DFT results

- reactant complex of the gas-phase protolysis Rh(acac)(cod) + CH3CH(CH3)OH → Rh(CH3CH(CH3)O)(cod) + Hacac, singlet; Hacac: acetylacetone (enol), acac: acetylacetonate, cod: 1,5-cyclooctadiene: ωB97X-D3(BJ) entropy at 298 K and 1 bar relative to the separated reactants -171.0 J/(mol K), total Hirshfeld charge on the first reactant's atoms 0.07 e
- reactant complex of the gas-phase ligand exchange Ir(CH2CHCHCH2)Cp + Al(CH3)3 → Ir(CH2CHCHCH2)(CH3) + Al(CH3)2Cp, spin multiplicity 1: ωB97X-D3(BJ) entropy at 298 K and 1 bar relative to the separated reactants -188.8 J/(mol K), Ir-Al distance (additional bond between the two reactants) 2.79 Å, Ir-Al Mayer bond order (additional bond between the two reactants) 0.26, total Hirshfeld charge on the first reactant's atoms 0.38 e
- intermediate of the gas-phase abstraction MoO2Br2 + GeH3 → MoO2Br + GeH3Br, doublet, with both the old and the new bonds, off the path: ωB97X-D3(BJ) entropy at 298 K and 1 bar relative to the separated reactants -133.3 J/(mol K), total Hirshfeld charge on the first reactant's atoms -0.31 e, net spin population on the first reactant's atoms 0.98
- the product complex of the gas-phase abstraction Mo((CH3)3CN)2Cl2 + SiH3 → Mo((CH3)3CN)2Cl + SiH3Cl, doublet: ωB97X-D3(BJ) entropy at 298 K and 1 bar relative to the separated reactants -139.4 J/(mol K), total Hirshfeld charge on the first reactant's atoms -0.16 e, net spin population on the first reactant's atoms 0.98
- post-reaction complex of the ligand exchange Ru(CH3)2Cl2 + Al(CH3)3 → Ru(CH3)3Cl + Al(CH3)2Cl in the gas phase, 2S+1 = 3: ωB97X-D3(BJ) entropy at 298 K and 1 bar relative to the separated reactants -184.4 J/(mol K), Cl-Al distance (additional bond between the two reactants) 2.28 Å, Cl-Al Mayer bond order (additional bond between the two reactants) 0.63, total Hirshfeld charge on the first reactant's atoms 0.01 e, net spin population on the first reactant's atoms 1.93
- product complex of the gas-phase protolysis Ir(EtCp)(CO)2 + HI → IrI(CO)2 + EtCpH, singlet; EtCpH: 1-ethylcyclopentadiene: ωB97X-D3(BJ) entropy at 298 K and 1 bar relative to the separated reactants -163.1 J/(mol K), total Hirshfeld charge on the first reactant's atoms 0.23 e
- initial complex formed between PtCl2(CO)2 and SiHCl in the gas phase en route to the insertion product Pt(SiHCl2)Cl(CO)2, spin multiplicity 1: ωB97X-D3(BJ) entropy at 298 K and 1 bar relative to the separated reactants -160.5 J/(mol K), total Hirshfeld charge on the first reactant's atoms 0.26 e
- the reactant complex of the gas-phase protolysis Ti(CH3)Cl3 + HN(CH3)2 → Ti(N(CH3)2)Cl3 + CH4, singlet: ωB97X-D3(BJ) entropy at 298 K and 1 bar relative to the separated reactants -172.8 J/(mol K), total Hirshfeld charge on the first reactant's atoms -0.24 e